{"formula": "Sn4Cu2Ba3", "sg": "No. 12", "xc": "r2SCAN", "tin 5p occupation number per atom": 3.5, "Sn 5p-band center vs. EF (occupied states) [eV]": -1.79}
{"formula": "Co2ZrSc", "sg": "No. 225", "xc": "r2SCAN", "formation energy from the elements [eV atom⁻¹]": -0.3}
{"formula": "Ga6Co6Ca", "sg": "No. 71", "xc": "r2SCAN", "bulk resistivity times mean free path along the axis where the product is largest [×10⁻¹⁶ Ω m²]": 21.8, "transport spin polarisation [%]": 19}
{"formula": "Rh3CrS4", "sg": "No. 215", "xc": "r2SCAN", "remark": "elastically unstable", "11 component of the elastic stiffness tensor in Voigt notation [GPa]": 118, "12 component of the elastic stiffness tensor in Voigt notation [GPa]": 40.6, "44 component of the elastic stiffness tensor in Voigt notation [GPa]": -2.6}
{"formula": "GaBa2AsP", "sg": "No. 59", "xc": "r²SCAN+rVV10", "Re(ε) at 633 nm": 7.2, "Im(ε) at 633 nm": 5.0}
{"formula": "MnAl2I2Br6", "sg": "C2/m", "xc": "HSE06", "computed smallest direct gap [eV]": 4.37, "computed energy gap including spin-orbit interaction [eV]": 4.18}
{"formula": "CrWTa2", "sg": "No. 123", "xc": "r2SCAN", "average Bader charge of Ta [e]": 0.51, "average Bader charge of W [e]": -0.80, "average Bader charge of Cr [e]": -0.23}
{"formula": "Sn3S4", "sg": "No. 12", "xc": "r²SCAN+rVV10", "Pugh's ratio B/G": 1.87, "longitudinal wave speed cL [km/s]": 3.78, "transverse sound velocity [km/s]": 2.11, "Debye-averaged speed of sound [km/s]": 2.35, "θ_Debye [K]": 242, "κph,min [W/(m·K)]": 0.53}
{"formula": "Ba2Au7Ga", "sg": "P-4m2", "xc": "r2SCAN", "DOS at EF with SOC [per eV per atom]": 0.32}
{"formula": "Zn4Cu2Pt3", "sg": "No. 12", "xc": "r2SCAN", "DOS at EF with SOC [per eV per atom]": 0.30, "cohesive energy with SOC [eV atom⁻¹]": 3.62}
{"formula": "Gd2OsB6", "sg": "Pbam", "xc": "r2SCAN", "boron 2p occupation number per atom": 2.4, "B 2p-band center vs. EF (occupied states) [eV]": -4.39}
{"formula": "La2Mg5Ag3", "sg": "Cmc21", "xc": "r2SCAN", "ωp [eV]": 2.39, "rms band velocity at the Fermi level [×10⁵ m/s]": 2.81, "bulk resistivity × electron mean free path [×10⁻¹⁶ Ω m²]": 27.4, "minimum plasma frequency [eV]": 1.76, "largest principal plasma frequency [eV]": 3.16, "best-axis ρλ [×10⁻¹⁶ Ω m²]": 17.0}